Computed values

ZrW2 in Fd-3m
functional: r2SCAN meta-GGA
wavenumber shift per unit pressure of the highest-lying mode: 2.6 cm-1/GPa
mode Grüneisen parameter of the highest-frequency phonon: 2.27
lowest mode Grüneisen constant from 50 cm-1 upwards: 0.2
incompressibility: 223 GPa

double perovskite Ca$_{3}$WO$_{6}$
functional: r2SCAN meta-GGA
wavenumber shift per unit pressure of the highest-lying mode: 4.7 cm-1/GPa
mode Grüneisen parameter of the highest-frequency phonon: 0.76
lowest mode Grüneisen constant from 50 cm-1 upwards: 0.2
incompressibility: 131 GPa